Simulation summary

## BiSb3S4Te2 [Cm], +2% uniaxial strain along [010]
r2SCAN+D3(BJ) results
remark: doubtful
longest Bi bond length in the first coordination shell: 2.868 Å

## Ta6CN2 [P-31m]
DFT (PBEsol) results
enthalpy of formation: -0.92 eV atom⁻¹